First-principles data

MoI3 (space group #193) by HSE06 hybrid DFT -> largest magnitude of the magnetisation integrated over one Mo-centred atomic sphere 2.31 μ_B
ordered Ba0.5Sr0.5Cu2V2O8 (space group #122) by HSE06 hybrid DFT -> largest magnitude of the magnetisation integrated over one Cu-centred atomic sphere 0.75 μ_B